According to HSE06+D3, TmAG (thulium aluminum garnet) has a calculated density of 6.73 g cm⁻³ and an energy relative to competing phases of 4 meV/atom. In experiments on it, the density is 6.48 g/cm³ (garnet). According to DFT (r2SCAN), Al2CoZr6 (space group P-62m) has a calculated density of 6.04 g cm⁻³, an energy relative to competing phases of 9 meV/atom, a cohesive energy of 5.45 eV per atom and a D(EF) of 1.00 per eV per atom. Experiment gives it a density of 6.08 g/cm³ (β1-K2UF6 type, X-ray density, X-ray powder diffraction).